Computed values

r²SCAN+U+rVV10 gives Cl9TeW [P-1] an effective DOS N_v (T = 300 K) of 7.7e+19 cm⁻³, a valence-band separation E_v1 − E_v2 within the VBM spin channel of 0.03 eV and an energy offset to the valence-band maximum of the other spin channel of 0.99 eV.